Task: estimate the r2SCAN+D3(BJ)-ATM result for HfZr3Nb2N6 (space group #187).
Answer: ΔEf -1.72 eV per atom

Q: What does MACE-MPA-0+D3(BJ) (machine-learned potential) give for a sheet of Sb2AsClBr2 (space group Pmn21) (1 layer) (remark: doubtful: the cell's symmetry or starting geometry may have kept it from a lower structure)?
A: The ΔEf is -0.44 eV per atom.

Task: estimate the AM05 result for W2GeSi3 (space group Cmmm) (remark: doubtful: it includes the strain energy of another functional's geometry).
Answer: ΔEf -0.37 eV per atom

Q: What does PET-OMAD-S (machine-learned potential) give for W2TiSnS8 (space group #12)?
A: The ΔEf is -0.71 eV per atom.

Q: What does DFT-PBE give for Fe8SeSTe6 (space group Amm2) (remark: doubtful)?
A: The ΔEf is -0.12 eV per atom.

Task: estimate the DFT (LDA) result for AlCu (space group R-3m) (remark: doubtful: it includes the strain energy of another functional's geometry).
Answer: ΔEf -0.10 eV per atom
Experimentally, AlCu (η2, C2/m) has a formation enthalpy of -39.9 kJ/mol.

Q: What does revPBE+D3(BJ) give for Cu3BiS3 (space group P212121) (remark: doubtful: it includes the strain energy of another functional's geometry)?
A: The ΔEf is -0.19 eV per atom.
Measurements on it find a formation enthalpy of -209.9 kJ/mol (298 K, EMF).

Q: What does DFT-PBE give for BaCo2P2O8 (space group #148)?
A: The ΔEf is -2.04 eV per atom.

Task: estimate the DFT-PBEsol result for HfNb2MnP2 (space group #31).
Answer: ΔEf -0.83 eV per atom

Task: estimate the PBE+D3(BJ) result for GeCrTe3 (space group #148).
Answer: ΔEf -0.18 eV per atom

Q: What does DFT-PBE give for NbWSe3Te (space group #156) (remark: doubtful: it includes the strain energy of another functional's geometry)?
A: The ΔEf is -0.57 eV per atom.

Q: What does MACE-MPA-0 (machine-learned potential) give for TiTaCo2Si2 (space group #31)?
A: The ΔEf is -0.79 eV per atom.

Q: What does MACE-MPA-0+D3(BJ) (machine-learned potential) give for SnZnTe2 (space group #160)?
A: The ΔEf is -0.21 eV per atom.

Q: What does PET-OMAD-S (machine-learned potential) give for InGa3Al2P6 (space group #1)?
A: The ΔEf is -0.41 eV per atom.

Q: What does DFT-PBE give for Sc4AlN5 (space group #12)?
A: The ΔEf is -1.72 eV per atom.

Q: What does DFT (LDA) give for ScGaS3 (space group #156)?
A: The ΔEf is -1.48 eV per atom.

Q: What does PET-OMat-S (machine-learned potential) give for enargite-type Cu3PS4?
A: The ΔEf is -0.28 eV per atom.

Task: estimate the DFT (LDA) result for MgZn4O5 (space group #44) (remark: doubtful: it includes the strain energy of another functional's geometry).
Answer: ΔEf -1.85 eV per atom

Q: What does DFT-PBEsol give for Cs2Pb2ICl3Br2 (space group #69)?
A: The ΔEf is -1.44 eV per atom.

Q: What does r2SCAN+D3(BJ)-ATM give for Y2ScInN4 (space group C2/m)?
A: The ΔEf is -1.54 eV per atom.

Q: What does DFT (LDA) give for MgZn2As2P4 (space group #111)?
A: The ΔEf is 0.05 eV per atom.

Task: estimate the DFT-PBEsol result for RuPt2RhNi2 (space group #5).
Answer: ΔEf 0.02 eV per atom

Q: What does DFT-r2SCAN give for HfTiSi4 (space group #12) (remark: doubtful: it includes the strain energy of another functional's geometry)?
A: The ΔEf is -0.54 eV per atom.

Q: What does DFT-PBEsol give for cuprite Cu2O (remark: doubtful)?
A: The ΔEf is -0.35 eV per atom.
When it is measured, the formation enthalpy is -168.6 kJ/mol, or -0.5825 eV/atom (cubic).